Simulation summary

With r2SCAN, we obtain for an O vacancy with added H near the interface of amorphous Hf0.5Zr0.5O2 on amorphous SiO2 (0.3 Å into the amorphous Hf0.5Zr0.5O2 from interface 1) (remark: one site in one model; shallow levels aren't counted; the passivant doesn't stay bonded at the defect; includes a wider rearrangement of the stack; its depth differs with its charge) an energetically favored charge state with the Fermi level at the top of the valence band of amorphous Hf<sub>0.5</sub>Zr<sub>0.5</sub>O<sub>2</sub> of 3 e and a stable charge q with the Fermi energy at the amorphous Hf<sub>0.5</sub>Zr<sub>0.5</sub>O<sub>2</sub> conduction-band edge of -1 e.